We ran HSE06 hybrid DFT on Sn$_{4}$Zr$_{4}$CN (C2/m, monoclinic) and found that its electronic density of states near the Fermi level (within about 0.2 eV) is 0.621 states/eV per atom.

When Ca$_{2}$Ag$_{4}$Zn$_{3}$Ga (P$\bar{4}$m2, tetragonal) is calculated with TASK (remark: doubtful), the electronic density of states near the Fermi level (within about 0.2 eV) is 0.369 states/eV per atom.

When V$_{2}$Au (C2/m, monoclinic) (under biaxial strain of +0.5% in the (100) plane) is calculated with mBEEF, the electronic density of states near the Fermi level (within about 0.2 eV) is 0.991 states/eV per atom.

When Ta$_{2}$W$_{3}$Pb (Cmmm, orthorhombic) is calculated with BEEF-vdW, the electronic density of states near the Fermi level (within about 0.2 eV) is 0.636 states/eV per atom.

When Au$_{4}$AgCuAl$_{2}$ (R$\bar{3}$m, rhombohedral) is calculated with DFT-LDA, the electronic density of states near the Fermi level (within about 0.2 eV) is 0.257 states/eV per atom.

We ran r2SCAN meta-GGA on Pd5Mg (P-62m) and found that its electronic density of states near the Fermi level (within about 0.2 eV) is 1.116 states/eV per atom, its G$_{Hill}$ is 47.07 GPa, its aggregate Young's modulus Y (VRH) is 128.2 GPa, its second-order elastic constant C$_{11}$ is 221.3 GPa, its second-order elastic constant C$_{12}$ is 130.6 GPa and its second-order elastic constant C$_{13}$ is 114.7 GPa.

When Ta$_{3}$CrAl$_{2}$C$_{2}$ (P3m1, trigonal) (under biaxial strain of +1% in the (0001) plane) is calculated with DFT-LDA, the electronic density of states near the Fermi level (within about 0.2 eV) is 0.414 states/eV per atom, the E$_{strain}$ is 3.034 meV atom⁻¹ and the avg. in-plane stress (+ = tension) is 3.588 GPa.

We ran LDA (VWN) on TiSb (P2$_{1}$3, cubic) (at the lattice parameters of ZrSb) and found that its electronic density of states near the Fermi level (within about 0.2 eV) is 0.710 states/eV per atom.

We ran HSE06 hybrid DFT on TaMo3Rh2Co2 (Fmm2) (remark: doubtful: the k-mesh, or the interpolation on it, may be too coarse) and found that its electronic density of states near the Fermi level (within about 0.2 eV) is 0.584 states/eV per atom.

When UCu$_{2}$Sn$_{2}$ (P4/nmm, tetragonal) is calculated with PBEsol+SOC, the electronic density of states near the Fermi level (within about 0.2 eV) is 1.529 states/eV per atom, the largest on-site spin moment is 1.962 μ_B and the maximum on-site orbital magnetic moment (absolute value) is 3.380 μ_B.

When MnFe$_{2}$B$_{4}$ (Immm, orthorhombic) is calculated with DFT (PBEsol), the electronic density of states near the Fermi level (within about 0.2 eV) is 0.676 states/eV per atom, the spin polarisation in the vicinity of the Fermi level is -26.89 %, the largest on-site spin moment is 1.400 μ_B, the magnetocrystalline anisotropy energy (MAE, easy axis positive) is 0.033 meV atom⁻¹, the magnetocrystalline anisotropy energy density (positive for an easy axis) is 0.700 MJ/m³ and the orbital moment m$_{orb}$ of the most strongly magnetic element is -0.012 μ_B.

When CaYZn$_{2}$Ga$_{2}$ (P$\bar{3}$m1, trigonal) (under biaxial strain of -1% in the (0001) plane) is calculated with r2SCAN-L, the electronic density of states near the Fermi level (within about 0.2 eV) is 0.411 states/eV per atom.

When La$_{2}$RhPt$_{3}$Pb$_{4}$ (P$\bar{4}$m2, tetragonal) is calculated with BEEF-vdW (remark: doubtful), the electronic density of states near the Fermi level (within about 0.2 eV) is 0.694 states/eV per atom.

When YPtPO (P4/nmm, tetragonal) is calculated with r2SCAN meta-GGA, the electronic density of states near the Fermi level (within about 0.2 eV) is 0.328 states/eV per atom.

We ran DFT-LDA on Hf2C (P-3m1) and found that its electronic density of states near the Fermi level (within about 0.2 eV) is 0.688 states/eV per atom and its mean Fermi velocity ⟨v$_{F}$⟩ is 3.247 10⁵ m/s.

We ran r2SCAN meta-GGA on V$_{3}$Te$_{4}$ (C2/m, monoclinic) and found that its electronic density of states near the Fermi level (within about 0.2 eV) is 0.546 states/eV per atom, its spin polarisation in the vicinity of the Fermi level is 16.92 % and its largest on-site spin moment is 2.228 μ_B.

We ran vdW-DF-cx on Ta$_{2}$Mo$_{2}$CN$_{3}$ (P3m1, trigonal) and found that its electronic density of states near the Fermi level (within about 0.2 eV) is 0.323 states/eV per atom.

We ran r2SCAN meta-GGA on CoPd$_{2}$ (Immm, orthorhombic) (under biaxial strain of +1.5% in the (001) plane) and found that its electronic density of states near the Fermi level (within about 0.2 eV) is 0.611 states/eV per atom, its mean Fermi velocity ⟨v$_{F}$⟩ is 4.929 10⁵ m/s, its spin polarisation in the vicinity of the Fermi level is -59.47 %, its largest on-site spin moment is 2.261 μ_B, its E$_{strain}$ is 5.183 meV atom⁻¹ and its avg. in-plane stress (+ = tension) is 3.998 GPa.

We ran DFT-LDA on Sr$_{3}$Zn$_{4}$Si$_{2}$ (C2/m, monoclinic) and found that its electronic density of states near the Fermi level (within about 0.2 eV) is 0.411 states/eV per atom.

When PbHg$_{2}$Te$_{3}$ (P$\bar{3}$m1, trigonal) is calculated with PBEsol+D3(BJ), the electronic density of states near the Fermi level (within about 0.2 eV) is 0.338 states/eV per atom.

We ran r2SCAN meta-GGA on CoPt2Cu3 (Pmmm) and found that its electronic density of states near the Fermi level (within about 0.2 eV) is 0.489 states/eV per atom, its spin polarisation in the vicinity of the Fermi level is -35.57 %, its G$_{Hill}$ is 69.68 GPa, its aggregate Young's modulus Y (VRH) is 186.9 GPa, its largest on-site spin moment is 2.191 μ_B and its orbital moment m$_{orb}$ of the most strongly magnetic element is 0.053 μ_B.

When Cs$_{2}$CrClBr$_{5}$ (I4mm, tetragonal) (under biaxial strain of -2.4% in the (001) plane) is calculated with r2SCAN meta-GGA, the electronic density of states near the Fermi level (within about 0.2 eV) is 0.544 states/eV per atom, the spin polarisation in the vicinity of the Fermi level is 62.50 %, the largest on-site spin moment is 2.845 μ_B, the E$_{strain}$ is 2.573 meV atom⁻¹ and the avg. in-plane stress (+ = tension) is -0.683 GPa.

When Ag$_{2}$Cu$_{3}$ (I4/mmm, tetragonal) is calculated with DFT (PBEsol), the electronic density of states near the Fermi level (within about 0.2 eV) is 0.291 states/eV per atom.

We ran optB88-vdW on V7Mo2 (C2/m) (at 2 GPa) and found that its electronic density of states near the Fermi level (within about 0.2 eV) is 1.380 states/eV per atom.